DFT results

We ran PBEsol on the (11-20) surface of Cd2Hg2S3Se (P3m1) (4.3 Å film) and found that its electron affinity is 3.92 eV.
We ran optB88-vdW on SnWTe4 (No. 74) and found that its density of states within about 0.4 eV of the Fermi level is 0.565 states/eV per atom.
When a 2D form of gallium(II) selenide is calculated with PBEsol, the lattice constant a is 3.752 Å and the height between the outermost atoms is 4.810 Å.
When BiCdO2Br (No. 11) is calculated with PBE+D3, the formation energy is -1.20 eV per atom.
We ran HSE06 on Na2Ag2TeSe (P4mm) and found that its calculated band gap is 1.01 eV.
We ran PBEsol on Cd3S2Se (No. 12) and found that its volume is 20.7 Å³ per atom.
When a neutral Mg-site vacancy (V_Mg) in Mg2Au3 (No. 164) (in the magnesium-rich limit, using a cell of 30 atoms) is calculated with MS2 (remark: doubtful: it includes the strain energy of another functional's geometry), the formation energy is 2.08 eV.
When PdPt(100) surface (No. 12) (slab thickness = 18.2 Å) is calculated with PBE, the work function is 5.49 eV.